UScC2 (uranium scandium carbide) (space group R-3m, No. 166) | PBEsol | ΔHf -0.3 eV/atom
TiO2 (space group I4/mmm) | r²SCAN | ΔHf -3.3 eV/atom [expt.: TiO2 (phase not stated): formation enthalpy = -944.7 kJ/mol (298 K)]
AuInBi (space group F-43m) | r²SCAN | ΔHf -0.1 eV/atom
KAuSe (potassium gold selenide) (space group Pmma, No. 51) | r²SCAN | ΔHf -0.8 eV/atom
Nb2AlN (niobium aluminum nitride) (space group P63/mmc, No. 194) | r²SCAN | ΔHf -0.8 eV/atom
RbPd2As2 (rubidium palladium arsenide) (space group Cmcm, No. 63) | r2SCAN+rVV10 | ΔHf -0.5 eV/atom
Sn2TeI2 (space group R-3m, No. 166) | r2SCAN+rVV10 | ΔHf -0.4 eV/atom
Ca2TiGeN4 (space group I-4, No. 82) | r²SCAN | ΔHf -1.1 eV/atom
RhTe3 (rhodium telluride) (space group C2/m, No. 12) | r2SCAN+D4 | ΔHf -0.3 eV/atom
Mg5Hg4Sb (magnesium mercury antimonide) (space group P4/mmm, No. 123) | PBEsol | ΔHf -0.3 eV/atom
CsLuI3 (cesium lutetium iodide) (space group P63/mmc, No. 194) | r2SCAN+rVV10 | ΔHf -1.5 eV/atom
HfZrOCl2 (space group P3m1) | r2SCAN+rVV10 | ΔHf -2.0 eV/atom
Lu6SbTe5 (space group P-3m1, No. 164) | r2SCAN+rVV10 | ΔHf -1.3 eV/atom
RbY2CuSe4 (space group Cmcm) | r2SCAN+rVV10 | ΔHf -1.8 eV/atom
TaNbSn intermetallic (space group Fdd2, No. 43) | r²SCAN | ΔHf -0.1 eV/atom
MgS3 (space group Fdd2) | r²SCAN | ΔHf -0.7 eV/atom